the aqueous cleavage of the Si-N bond of Si(CH3)2(NH2)-NHSiH3 (a cluster model of SiCN) by water (helped by NH3), 3 further explicit waters, etchant at 1 mol/L, associative path by r²SCAN-D4/SMD//B3LYP-D4 (remark: this method missed its lab check) → Gibbs energy of the reactant complex relative to the separated reactants (25 °C) 16.4 kJ/mol, Gibbs energy of the first transition state relative to the separated reactants (Si-O forms and H transfer, 25 °C) 79.7 kJ/mol, Gibbs energy of the intermediate relative to the separated reactants (adduct, 25 °C) 12.2 kJ/mol, Gibbs energy of the second transition state relative to the separated reactants (Si-N breaks and 2 H transfers, 25 °C) 47.1 kJ/mol, Gibbs energy of the product complex relative to the separated reactants (25 °C) -16.9 kJ/mol
fragmentation of surface-bound Mo(PF3)2 into surface-bound Mo(PF3) and PF3 on the (001) face of beta-Mo2N terminated by molybdenum and nitrogen by optB88-vdW//rev-vdW-DF2 (remark: the same calculation in rev-vdW-DF2 missed its lab check; the barrier may be far too high, as the path may not begin at the reactant's lowest pose; no saddle, as the path falls straight to the products) → energy of the proposed path's top above the adsorbed reactant 0.78 eV
Cl diffusion along the Σ9 (114)[1-10] symmetric tilt grain boundary in fcc Cu by r²SCAN (remark: this method missed its lab check) → activation energy including any defect formation (along [1-10]) 1.04 eV, activation energy including any defect formation (along [22-1]) 1.41 eV
reaction of [VO(H2O)5]²⁺ with H3SiO4⁻ in water to give [VO(H3SiO4)(H2O)4]⁺ and H2O, ligand, in any protonation state: silicate by r²SCAN-D4/SMD//B3LYP-D4 with no outer waters (remark: the same calculation in ωB97M-V/SMD missed its lab check; the method's mean absolute error on like measurements is 10.1 log units) → log10 of the binding constant at 25 °C 18.6
Si [No. 227], interstitial Ga at the full screw dislocation core, Burgers vector 1/2⟨110⟩, line along ⟨110⟩, core structure: glide set, reconstructed with a double period, one defect per 15.4 Å of line by dielectric-dependent r²SCAN hybrid on r²SCAN geometries (remark: the same calculation in r2SCAN missed its lab check) → binding energy to the dislocation (positive if they attract, Fermi level at mid-gap, charge 0 at the core and +1 in the bulk) 1.55 eV
reaction TaH2(NH2)Cp2* → TaH(NH2)Cp2* + H* on N-terminated ε-TaN(10-11) by RPBE//rev-vdW-DF2 (remark: an H atom lies under the surface at this top, so a lower path may exist) → activation barrier from the adsorbed reactant 0.78 eV
hydroxylated α-Al2O3(0001) with 15.3 bridging OH per nm², reaction O-H* + SnMe(NMe2)3 → O-SnMe(NMe2)2* + HNMe2 (first ligand exchange), 1.37 nm² surface cell by transition-state theory on HSE06-D3(BJ)//r²SCAN+rVV10 (remark: r2SCAN+rVV10 missed its lab check on barriers) → log10 of the rate constant of crossing the barrier in s⁻¹ (from the adsorbed state, 100 °C) 3.7, log10 of the rate constant of crossing the barrier in s⁻¹ (from the adsorbed state, 200 °C) 5.6, log10 of the rate constant of crossing the barrier in s⁻¹ (from the adsorbed state, 300 °C) 6.9, log10 of the rate constant of crossing the barrier in s⁻¹ (from the adsorbed state, 400 °C) 7.8
splitting of surface-bound N2H4 into 2 surface-bound NH2 fragments on the (321) face of molybdenum already carrying 3.6 N(CH3)2 per square nanometer, 1.11 nm² surface supercell by r²SCAN+rVV10//rev-vdW-DF2 (remark: not checked against measurements) → reaction energy (each species adsorbed separately) -3.51 eV